First-principles data

Crystal  Symmetry  System  Functional  Result  measured
Rb₂CN₂  #12  -  DFT (r2SCAN)  volume 20.7 Å³ per atom  -
Ca3Cu3Ga8  Immm  (130) surface  DFT (r2SCAN)  surface energy 1.01 J/m²  -
Hf₃B₄  #71  -  DFT (r2SCAN)  density 11.84 g/cm³; cohesive energy 7.17 eV/atom; states at Fermi level 0.241 per eV per atom  -
VCoPt₂  #123  -  DFT (r2SCAN)  volume 13.8 Å³ per atom  -
Cd4ZnS5  R3m  gap: HSE06, wavelength: 589, thickness: 500  an independent-particle absorption spectrum (r2SCAN, shifted to HSE06's gap)  calculated height of the onset of absorption above the band gap 0.04 eV; refractive index at 589 nm 2.48; birefringence at 589 nm 0.004  -
Rh₂Ge  #62  -  r2SCANh  net magnetic moment 0.15 μB per atom  -
Ga₃AlSb₄  #215  -  r2SCAN+rVV10  volume 28.6 Å³ per atom  -
AlB2-type TiB2  P6/mmm  no spin  DFT (r2SCAN)  formation energy -1.11 eV per atom  TiB2 (AlB2 type, P6/mmm): formation enthalpy = -323.84 kJ/mol (298 K)
Hf₁₅VO₃₂  #8  -  DFT (r2SCAN)  shear modulus 87 GPa; Young's modulus 222 GPa  -
MgBe2Te3  Cmc21  -  hybrid DFT (HSE06)  calculated band gap 3.13 eV  -
Y2(CN2)3  R-3c  -  r2SCAN+rVV10  net magnetic moment 0.00 μB per atom  -
MgAl₂GeN₄  #121  -  hybrid DFT (HSE06)  calculated least direct gap 4.71 eV  -